MS2 predicts that a 2D form of Cr2ICl2Br3 (remark: doubtful: the cell and its end members may not have kept one structure) has an alloy formation energy referenced to the corresponding Cr2Cl3Br3 and Cr2I3Br3 sheets of -1.738 meV/atom.

r2SCAN predicts that a 2D form of Cr2I2ClBr3 (remark: doubtful: the cell and its end members may not have kept one structure) has an alloy formation energy referenced to the corresponding Cr2Cl3Br3 and Cr2I3Br3 sheets of 0.104 meV/atom.